Computed values

Calculations on CoCp(CO)2 adsorbed on Si(111), with one Cl on each top Si atom (coverage 0.87 per nm², intact) with r2SCAN+rVV10 yield a shortest nonbonded distance from adsorbate H to surface Cl of 2.95 Å, a largest change in C-C bond length on adsorption of -0.037 Å and a largest change in Co-C bond length on adsorption of 0.037 Å.